Task: estimate the rev-vdW-DF2 result for the (11-20) facet of trigonal MoWTa in P3m1, trigonal (d_slab = 11.3 Å).
Answer: WF 4.95 eV

Task: estimate the GGA-PBE result for the (11-20) facet of rhombohedral Sn2CGe in R3m, rhombohedral (d_slab = 6.0 Å).
Answer: CBM depth below vacuum 4.18 eV

Task: estimate the GGA-PBE result for tin replacing aluminum (SnAl) (next to 4 Co and 4 Ni) in rhombohedral Al5Ni2Co2Ir in R3m, rhombohedral (Sn doping level: 20%).
Answer: electronic DOS in a window of about ±0.4 eV centered on the Fermi energy 0.568 states/eV per atom, total magnetic moment per cell 0.000 μB and largest atomic spin magnetic moment 0.000 μB

Q: What does PET-OMat-S+D3(BJ) (machine-learned potential) give for tetragonal GaIn2AlP4 in P-42m, tetragonal?
A: The volume per atom is 22.7 Å3/atom.